Formula; Symmetry; Theory; Electron DOS effective mass [m0]; Effective density of states in the conduction band at room temperature [cm^-3]; Energy separation between the two lowest conduction bands [eV]; mh* [m0]; mh* (DOS) [m0]; Effective density of states at the valence band edge at room temperature [cm^-3]
Rb2Ga2Sb2Se; C2/m; r2SCAN+rVV10; 0.53; 9.7e+18; 1.61; 0.39; 1.0; 2.6e+19